{"formula": "an adlayer of atomic O on Al-terminated Ni2Al3(10-11)", "case": "1.21 nm² cell", "xc": "RPBE//rev-vdW-DF2", "remark": "not checked against measurements; the surface itself rearranges; lies above a mixture of thinner and denser layers in rev-vdW-DF2", "mean energy of formation per adsorbate from O2(g) at 8.3 per nm² [eV]": -3.90, "mean energy of formation per adsorbate from O2(g) at 10.8 per nm² [eV]": -3.87}
{"formula": "adlayer of OH on Al/Cu-terminated θ-CuAl2(101)", "case": "1.41 nm² cell", "xc": "RPBE//rev-vdW-DF2", "remark": "not checked against measurements", "adsorbate formation energy averaged over the layer, 0.7 nm⁻², with chemical potentials set by H2O(g) and H2(g) [eV]": -0.86}